{"compound": "AuRbS2", "space_group": "Cmcm, no. 63", "system": "(1 0 0) face, 11.4 Å thin film", "method": "DFT-r2SCAN", "ionization energy [eV]": 4.4}
{"compound": "Al5Co", "space_group": "P-3m1, no. 164", "method": "DFT-HSE06", "density of states within about 0.2 eV of the Fermi level [states/eV per atom]": 0.355, "spin polarisation near the Fermi level [%]": -12.27, "largest spin moment on one atom [μB]": 1.443}
{"compound": "HfMg2N4Zr", "space_group": "P2/m, no. 10", "system": "Ga_{Mg} (site 1 of 2), substitution level 1/8", "method": "DFT-HSE06", "calculated widest gap near the Fermi level [eV]": 1.881, "calculated gap between filled and empty levels [eV]": 0.000}
{"compound": "Se3TeW2", "space_group": "Pm, no. 6", "system": "2D form, 1 layer thick", "method": "HSE06+D3(BJ)", "remark": "doubtful", "calculated smallest direct gap [eV]": 0.590}
{"compound": "Ca2ZrPt3Ge4", "space_group": "P-4m2", "method": "DFT-r2SCAN", "lattice constant a [Å]": 4.207, "lattice constant c [Å]": 11.12}
{"compound": "Co2Ga3", "space_group": "P-3m1, no. 164", "system": "neutral Ga_{i}, periodic cell with 30 atoms", "method": "DFT-r2SCAN", "largest shift of a host atom [Å]": 2.679}
{"compound": "Fe4Mo", "space_group": "I4/m, no. 87", "method": "PBEsol+DMFT", "largest lasting moment of a d shell in the paramagnet [μB]": 1.536, "largest instantaneous moment of a d shell [μB]": 2.223}
{"compound": "Al9NbTi2", "space_group": "I4/mmm, no. 139", "system": "Sc_{Ti}, substitution level 1/8", "method": "TM", "remark": "doubtful: it includes the strain energy of another functional's geometry", "substitution energy [eV]": 0.4}
{"compound": "Hf3PdSb2Zr3", "space_group": "P31m, no. 157", "system": "neutral Hf_{Zr}, periodic cell with 27 atoms", "method": "HSEsol", "density of states within about 0.4 eV of the Fermi level [states/eV per atom]": 0.467}
{"compound": "Bi3Ga3Y10", "space_group": "P-62m, no. 189", "system": "Sc_{Y} (next to 3 Bi, 2 Ga and 10 Y), substitution level 1/20", "method": "DFT-PBEsol", "substitution energy [eV]": 0.3}
{"compound": "AlGa2Pt4Sr", "space_group": "R-3m, no. 166", "system": "Na_{Sr}, substitution level 1/4", "method": "DFT-HSE06", "remark": "doubtful: it includes the strain energy of another functional's geometry", "substitution energy [eV]": 1.8}
{"compound": "Nb2Ni3Si Laves phase", "system": "neutral Nb_{Ni}, vs. pure elements, 36 atoms/cell", "method": "MACE-MPA-0 (machine-learned potential)", "formation energy [eV]": 0.8}
{"compound": "Ag2BrCl", "space_group": "I-42d, no. 122", "system": "(1 1 0) face, 10.6 Å thin film", "method": "MS2", "remark": "doubtful: it includes the strain energy of another functional's geometry", "surface energy [J/m²]": 0.0}
{"compound": "RuTa5", "space_group": "P4/mmm, no. 123", "system": "(1 1 0) face, 6.8 Å thin film", "method": "r2SCAN+SOC", "remark": "doubtful: it includes the strain energy of another functional's geometry", "surface energy [J/m²]": 2.8}
{"compound": "pyroxene-type BiGaO3", "system": "(0 0 1) face, 9.9 Å thin film", "method": "HISS", "calculated band gap [eV]": 3.4}
{"compound": "AlPd7", "space_group": "Fm-3m, no. 225", "system": "neutral Vac_{Pd} (next to 12 Pd), 32-site supercell, μ_Al at the Al-rich limit", "method": "mBEEF", "remark": "doubtful: it includes the strain energy of another functional's geometry", "formation energy [eV]": 0.9}
{"compound": "BiGd6O12", "space_group": "R-3, no. 148", "method": "DFT-HSE06", "density of states within about 0.4 eV of the Fermi level [states/eV per atom]": 0.160, "spin polarisation near the Fermi level [%]": 99.25, "largest spin moment on one atom [μB]": 6.910}
{"compound": "BiHfSbZr", "space_group": "P-3m1, no. 164", "system": "(11-20) face, 4.1 Å thin film", "method": "DFT-HSE06", "remark": "doubtful: it includes the strain energy of another functional's geometry", "surface energy [J/m²]": 0.7}
{"compound": "In5Ga2AsSb6", "space_group": "Cm", "system": "neutral Ga vacancy (next to 1 As and 3 Sb), 42-atom cell", "method": "DFT-r2SCAN", "largest spin moment on one atom [μB]": 0.186}
{"compound": "N2Pt", "space_group": "Pa-3, no. 205", "system": "Na_{Pt}, substitution level 1/8", "method": "DFT-HSE06", "remark": "doubtful: the moment doesn't fit the electron count, so bands are partly filled on this k-mesh", "calculated gap between filled and empty levels [eV]": 0.000, "net spin moment of the cell [μB]": 1.5, "largest spin moment on one atom [μB]": 0.119}
{"compound": "Cl6CsV", "space_group": "C2/m, no. 12", "system": "(0 1 0) face, 17.2 Å thin film", "method": "DFT-HSE06", "surface energy [J/m²]": 0.0}
{"compound": "Mg2HgZn5S8", "space_group": "P3m1", "system": "neutral Zn vacancy (site 3 of 5), 64-atom cell, from the pure elements", "method": "DFT-PBEsol", "remark": "doubtful", "formation energy [eV]": 4.1}
{"compound": "AlAsSSi", "space_group": "P3m1, no. 156", "system": "2D form, 2-layer slab", "method": "DFT (LDA)", "electron effective mass [electron masses]": 0.61}
{"compound": "F6HgNa3", "space_group": "R3, no. 146", "system": "neutral Vac_{Na} (site 2 of 3), periodic cell with 30 atoms", "method": "r2SCAN-L", "remark": "doubtful: the average over energy may be far from the value at the Fermi level itself, and can even change the other way", "density of states within about 0.4 eV of the Fermi level [states/eV per atom]": 0.573}